First-principles data

one excess Ca atom in hydrogenated a-SiCN at 39 at.% H, charge +1, Fermi level at mid-gap, mean over cells' lowest sites by DFT-r2SCAN (remark: not checked against measurements; the glass is a bond-switching model; charge or spin leaves the guest in some cells; the glass settled further in some cells) => solution energy (against bulk Ca) 0.16 eV, solution energy (against a free Ca atom) -1.94 eV
hydrogenated amorphous silicon carbonitride (SiCN:H) with 39% H (modelled as Si36N22C28H54), one H2O molecule, at one cell's lowest site, centred 2.09 Å from the nearest atom of the undisturbed glass, closest contact H to N 1.90 Å by r2SCAN on r2SCAN+rVV10 geometries (remark: not checked against measurements; the glass is a bond-switching model; for the intact gas, which may also react with the glass) => solution energy (from the free gas, negative if bound) -0.41 eV
porous organosilicate glass (SiCOH) with two methyl groups to three Si (modelled as Si27C18O45H54), one CH4 molecule, at one cell's lowest site, centred 2.55 Å from the nearest atom of the undisturbed glass, closest contact H to H 2.34 Å by r2SCAN+rVV10 (remark: not checked against measurements; the glass is a bond-switching model) => solution energy (from the free gas, negative if bound) -0.23 eV, zero-point correction to the solution energy 0.05 eV
amorphous C96H54 (a-C:H, [H] = 36 at.%), one HF molecule, at one cell's lowest site, centred 2.75 Å from the nearest atom of the undisturbed glass, closest contact H to C 2.04 Å by r2SCAN+rVV10 (remark: not checked against measurements; the glass is a bond-switching model) => solution energy (from the free gas, negative if bound) -0.60 eV, zero-point correction to the solution energy 0.05 eV
interstitial Mg in amorphous AlN, charge +2, Fermi level at mid-gap, mean over cells' lowest sites by HSE06 on r2SCAN geometries (remark: not checked against measurements; a learned potential made the glass; the glass settled further in some cells) => solution energy (against a free Mg atom) -1.85 eV
non-crystalline silicon oxycarbide containing 9 atom % C but no H (simulation cell Si42C10O64), one Ne atom, at one cell's lowest site, centred 3.03 Å from the nearest atom of the undisturbed glass, closest contact Ne to O 3.04 Å by rev-vdW-DF2 on r2SCAN+rVV10 geometries (remark: not checked against measurements; the glass is a bond-switching model) => solution energy (from the free gas, negative if bound) -0.09 eV
interstitial Sn in amorphous Ta50Si20N30, relaxed from the largest voids, mean over sites by RPBE on r2SCAN geometries (remark: not checked against measurements; a learned potential made the glass) => solution energy (against bulk Sn) 1.78 eV
densified amorphous SiO2, one Cl2 molecule, at one cell's lowest site, centred 2.18 Å from the nearest atom of the undisturbed glass, closest contact Cl to O 2.44 Å by r2SCAN+rVV10 (remark: not checked against measurements; the glass is a bond-switching model; for the intact gas, which may also react with the glass) => solution energy (from the free gas, negative if bound) 0.86 eV, zero-point correction to the solution energy 0.05 eV